[GGA-PBEsol] Pb2STe (R3m), (11-20) surface, 6.4 Å film: ionisation energy = 4.61 eV
[TASK] SnRhZrLi (F-43m, no. 216), substitutional Ni impurity at the Rh site (Ni_Rh), 1 out of 8: theoretical widest gap in the density of states around E_F = 1.330 eV, theoretical gap between the highest occupied and lowest unoccupied levels = 0.000 eV
[r²SCAN] Zr2N (I41/amd, no. 141), substitutional As impurity at the N site (As_N), 1 out of 10: density of electronic states g(E) within roughly 0.4 eV on either side of the Fermi level = 0.439 states/eV per atom
[r2SCAN+SOC] SnAg3La4 (100) (I4/mmm, no. 139), 13.5 Å slab (remark: doubtful: it includes the strain energy of another functional's geometry): specific surface energy = 0.80 J m-2
[r²SCAN] ScZnIn2, (001) film, about 7 Å thick ({0001} on the underlying hexagonal axes), with Mg for the outermost In: WF = 3.72 eV
[LDA] LiAs (010) (P21/c, no. 14), 10.5 Å slab: theoretical bandgap energy = 0.00 eV
[HSE06] GaIn4PAs4 (010) (Cm, no. 8), 4.2 Å slab: theoretical direct band gap = 2.369 eV
[r²SCAN] VZn3Ga3 (R-3m), Li substituting for Zn, 1 in 12: density of electronic states g(E) within roughly 0.4 eV on either side of the Fermi level = 0.256 states/eV per atom